When antimony monoiodide (P6₃/mmc) is calculated with LDA (remark: doubtful), the mean Fermi velocity ⟨vF⟩ is 7.549 10⁵ m/s. We ran LAK on ω-titanium (at 3 gigapascals) and found that its mean Fermi velocity ⟨vF⟩ is 2.031 10⁵ m/s. When hcp magnesium (P6₃/mmc) is calculated with GGA-PBE (remark: doubtful), the mean Fermi velocity ⟨vF⟩ is 9.482 10⁵ m/s. When silver is calculated with optB86b-vdW, the mean Fermi velocity ⟨vF⟩ is 14.10 10⁵ m/s.